At the binary-encounter-Bethe (BEB) theory on Hartree-Fock orbitals with an ωB97M-V threshold level, gaseous MnH2 (name: manganese dihydride) (remark: not checked against measurements; Hartree-Fock's electronic state may differ from DFT's) shows a peak total electron-impact ionization cross section of 4.58 Å² and an electron energy at the peak of the ionization cross section of 62 eV.

According to PBEsol ΔSCF on r2SCAN geometries, a zinc substitutional on aluminum next to the hydrogen interstitial (Zn_Al–H_i) in alpha-alumina (charge 0, atom: Zn with 6 O at 1.85 to 2.40 Å, part of the defect) (remark: such values missed their lab check, which had only other elements) has a core-level Zn 2p binding-energy shift (relative to Zn on Al's site at charge -1) of 0.87 eV.

According to RPBE//rev-vdW-DF2, the reaction Ru(tmm)(CO)3* → Ru(CO)3* + tmm* on Ru(0001) precovered with 3.1 tmm per nm² (1.59 nm² cell, tmm: trimethylenemethane) (remark: only an estimate, as no saddle converged; it binds differently on the clean surface; the clean surface's value is doubtful) has an energy of the transition state less that on the clean surface, both relative to the gas of 6.40 eV.

At the r2SCAN+rVV10 level, Mg single atom + V_S(top) in free-standing 1T-SnS2 monolayer (adatom arriving from the upper side, at its relaxed position) shows a Bader charge of Mg of 1.63 e, a Hirshfeld moment of Mg of 0.00 μB, a net spin moment of 0 μB, a shortest Mg-S distance of 2.35 Å and a shortest Mg-Sn distance of 2.71 Å.

At the rev-vdW-DF2//r2SCAN+rVV10 level, the reaction MoCl5 → MoCl4* + Cl* at a full inhibitor layer of butanal (bound by butanal → C4H7O* + ½ H2; 5.6 per nm²) on TiN(100) (clean surface) (in-plane cell area 1.78 nm²) (remark: not checked against measurements; from a constrained structure, not a true saddle; the inhibitors move aside, over an unknown barrier; the top may be a constrained point on the way into the layer) shows a transition-state energy (relative to the separated reactants) of -0.39 eV and a shift of the transition-state energy by the inhibitor (inhibited less uninhibited surface, each at its best site) of 4.44 eV.

According to HSE06 hybrid DFT, a boron substitutional on silicon next to a vacant nitrogen site (BSi–VN) in beta-silicon nitride [P63/m] (charge +1, spin 1/2, on the N site with 3 Si at a mean 1.73 Å, about Cs symmetry, nucleus: N with 3 Si at 1.69 to 1.75 Å, 1.69 Å from the atom with the most spin) (remark: this charge is never the stable one) has a net p spin on the atom (in its PAW sphere) of 0.052 electrons.

At the r2SCAN meta-GGA level, a fluorine substitutional on oxygen next to a nitrogen substitutional on oxygen (FO–NO) in monoclinic hafnium oxide (charge state 0, at two O sites coordinated by 3 Hf at 2.04–2.14 Å and 4 Hf at 2.14–2.25 Å, respectively) (remark: such values missed their lab check, which had only other elements; the frozen core may make Hf's shifts 10 to 20% too large) shows an initial-state Hf 4f binding-energy shift from the perfect crystal (one atom 1.8 Å from the defect's centre, the lower in value of 2 sorts there) of -0.12 eV, an initial-state Hf 4f binding-energy shift from the perfect crystal (one atom 1.8 Å from the defect's centre, the higher in value of 2 sorts there) of -0.01 eV, an initial-state Hf 4f binding-energy shift from the perfect crystal (one atom 2.7 Å from the defect's centre) of -0.19 eV, an initial-state Hf 4f binding-energy shift from the perfect crystal (one atom 3.1 Å from the defect's centre) of -0.22 eV and an initial-state Hf 4f binding-energy shift from the perfect crystal (one atom 3.3 Å from the defect's centre) of 0.19 eV.

According to r2SCAN+rVV10, the etch step NF3(g) → F (on 1 Ge) + NF2 (near the surface, with no covalent bond to it) (NF3 breaking its N-F bond) on bare Ge(111), with adatoms and rest atoms (2×2) (1.66 nm² slab cell) (remark: not checked against measurements; the path was followed in a higher electronic state) has a reaction energy (from the separated reactants to the product) of -2.04 eV.